| formula | symmetry | case | functional | remark | result |
|---|---|---|---|---|---|
| amorphous Si28B24N54C8H10 cell representing SiBCN with 8 at.% H | - | reaction Si-C + H2 → Si-H + H-C of one molecule with one Si-C bond, at one 1.77 Å bond picked for a low transition state and for a low product, with the attacked Si bonded to 2 N and 1 C, and the leaving C to 1 B and 2 Si at angles of 110° and 117° to the bond, at the transition state | r2SCAN+rVV10 | the glass is a bond-switching model; other bonds change too; the attacked bond doesn't fully break | imaginary frequency (rest of the glass fixed) 1185 1/cm; separation between the Si under attack and the departing C 1.84 Å; distance between the attacked Si and the attacking H of the molecule 1.65 Å; H–H separation between the attacking and transferring atoms of the molecule 1.01 Å; distance d(C–H) between the leaving and transferred atoms 1.61 Å |
| the reaction CH2N* → CH2* + N* on Si-terminated NiSi2(111) | - | - | r2SCAN+rVV10//rev-vdW-DF2 | not checked against measurements | reaction energy at infinite separation of the adsorbed species 1.14 eV |
| a free-standing (110) film of 3 cation layers cut from rock salt (Fm-3m) GaN | - | bare | LDA on r2SCAN+rVV10 geometries | not checked against measurements; unsure, as the film's gap is nearly or fully closed in r2SCAN+rVV10 | E_surf (mean of both faces) 2.43 J m⁻²; E − E_bulk(wurtzite, P63mc) 2144.9 meV per cation; magnitude of the vacuum-level offset between the two faces 0.00 eV |
| Si | Fd-3m, no. 227 | Sc substituting for Si at the (111) coherent twin boundary, in the q = -1 charge state | r2SCAN (VASP) | - | QTAIM charge of Sc in the site adjacent to the fault plane 1.5 e; minimum Sc–Si separation for the site nearest the fault plane 2.598 Å; off-site shift Δr(Sc) at the site closest to the fault 0.05 Å; Bader charge on Sc in the bulk-like region far from the fault 1.5 e; shortest Sc–Si bond length far from the fault 2.595 Å; Sc off-site displacement (far from the fault plane) 0.03 Å |
| 4H-SiC | P63mc | Ti on Si's site next to a vacancy of C, on the hexagonal site of C and the quasi-cubic site of Si, net spin 0 μB at charge +2 and 1 μB at charge +1 | DD-r2SCAN | such values missed their lab check | emission bandwidth at 0 K for electron capture by a center of charge +2 0.37 eV; FWHM at 0 K of the luminescence from hole capture by a centre of charge +1 0.37 eV |
| amorphous Si3N4 with 4.3 NH2 and 4.3 NH per nm² | - | reaction Ru(chd)(CO)3 → RuC9H8O3(NH2)* (in which the surface's Si-N bond parts, with what it took from the surface in brackets; Ru(chd)(CO)3 = tricarbonyl(1,3-cyclohexadiene)ruthenium) at a full inhibitor layer of acetic acid (bound by AcOH + NH2* → C2H3O2* + NH3; 4.3 per nm²), less one molecule per cell,, 1.16 nm² cell, gas at 10 Pa | transition-state theory on HSE06-D3(BJ)//r2SCAN+rVV10 | not checked against measurements; its edge-sharing tetrahedra may be unusually reactive; one patch of a glass that a learned potential made; the slab has a lower form; with estimated vibrations | Arrhenius activation energy of the surface reaction starting from the adsorbed state at 250 °C 1.31 eV; log10(k/s⁻¹) from the adsorbed state at 250 °C -1.7; base-10 logarithm of the reverse rate coefficient in s⁻¹ at 250 °C -2.0; log10 of the forward rate per site in s⁻¹ at 250 °C, ignoring the reverse reaction -9.5 |
| native copper oxide modeled as Cu2O(100) with 5.6 bridging OH nm⁻² | - | (1-ethyl-1,4-cyclohexadiene)(ethylbenzene)ruthenium adsorbed, 1.43 nm² surface unit cell, gas-phase pressure of 10 Pa | transition-state theory on optB88-vdW//r2SCAN+rVV10 | not checked against measurements; crowded by its periodic images | log10(equilibrium coverage) of the molecularly adsorbed species at 250 °C, as a fraction of sites and with reactions neglected -3.6 |
| wurtzite AlN | P63mc | V on Al's site, charge +2, no free-carrier scattering, averaged over directions | PBEsol (partly with r2SCAN force constants) + T-matrix and Boltzmann transport | the same calculation in r2SCAN missed its lab check on dopants that give free carriers; the defect's scattering is probably a little low | concentration of defects at which the phonon thermal conductivity at 300 K falls by 10% 1.4e+19 per cm³; concentration of defects at which the phonon thermal conductivity at 300 K falls by 50% 1.9e+20 per cm³ |
| one Al adatom on unsupported graphene with a tri-vacancy | - | - | HSE06+rVV10 on r2SCAN+rVV10 geometries | not checked against measurements; leaving the opening costs more | Eb for penetration through the sheet, from the landing site 0.04 eV |
| hydrogen-passivated germanium (111) surface | - | reaction SnH4(g) + H* → SnH3* + H2(g) (exchange with a surface group; the two bonds swap partners) at a surface Ge atom, lateral cell area of 1.25 nm² | r2SCAN+rVV10 | not checked against measurements | pre-reaction adsorption energy, negative when bound -0.15 eV; E_rxn at the most stable site found (separated products vs. separated reactants) -0.67 eV |
| amorphous In-Ga-Zn oxide (In:Ga:Zn = 4:2:3) | - | Zn atom (bonded to 5 O; 3.81 Å from the defect) at interstitial H (charge -1; as a hydroxyl; nearest metals In at 2.3 Å, In at 2.5 Å, Zn at 2.5 Å, In at 2.6 Å and In at 2.8 Å) | LAK on r2SCAN geometries | such values missed their lab check; a learned potential made the glass; metals trap two of the electrons, and in HSE06 such forms are almost never as stable as charge +1 | ⁶⁷Zn NQCC (C_Q) -16.0 MHz |
| parallel-plate capacitor of wurtzite-type Al0.67Sc0.33N(0001) with both Mo(110) plates grounded | - | 8 cation planes thick, ordered alloy with zigzag chains of the rarer cation, bcc Mo strained to fit the film, abrupt single-domain model, with 1 N added for each outermost cation at its top interface | TASK on r2SCAN+rVV10 geometries | not checked against measurements; an electrode reconstructed | shift in the average of the top and bottom electron barriers on switching the polarization from down to up -0.16 eV |